β-Si3N4(0001) surface with 6.0 F and 6.0 NH per nm², C atom (in C11H13Hf; bonded to 3 H and Hf) of reacted HfCp2Me2 (split into C11H13FHf (with F from the slab, with no bond to the surface) and CH3 (on Si)), at a coverage of 0.67/nm² by r2SCAN+rVV10 (remark: other products may be lower) → shortest bond length C-H 1.09 Å, longest bond length C-H 1.10 Å, bond length C-Hf 2.24 Å, height above the adsorbate-free surface's top heavy atom 3.0 Å
bare Cu(110), C atom (in C2H5; bonded to 3 H and C) of the adsorbed product of the step ZnEt2 → ZnEt* + Et*, coverage 0.93 per nm² by r2SCAN+rVV10 (remark: the product may have lower forms) → shortest bond length C-H 1.09 Å, longest bond length C-H 1.10 Å, bond length C-C 1.53 Å, height above the adsorbate-free surface's top heavy atom 2.6 Å
hydroxylated (001) face of monoclinic-phase HfO2 bearing 7.6 bridging OH groups per square nanometer, C atom (in C8H25N4Sn; bonded to 3 H and N; one of 8 alike) of reacted Sn(NMe2)4 (turned into C8H25N4Sn (with H from the slab, on Hf and O)), at a coverage of 0.95/nm² by r2SCAN+rVV10 (remark: other products may be lower) → shortest bond length C-H 1.09 Å, longest bond length C-H 1.11 Å, bond length C-N 1.44 Å, height above the adsorbate-free surface's top heavy atom 4.8 Å
α-cristobalite SiO2(101) slab with single (Q3) silanols at a coverage of 4.9 nm⁻², C atom (in C2H9N2Si; bonded to 3 H and N; one of 2 alike) of the adsorbed product of the step O-SiH(NMe2)2* + NH3 → O-SiH(NH2)(NMe2)* + HNMe2 (earlier: SiH(NMe2)3 binds at O-H and loses NMe2 as HNMe2), at a coverage of 0.61/nm² by r2SCAN+rVV10 (remark: the product may have lower forms) → shortest bond length C-H 1.09 Å, longest bond length C-H 1.10 Å, bond length C-N 1.47 Å, height above the adsorbate-free surface's top heavy atom 1.6 Å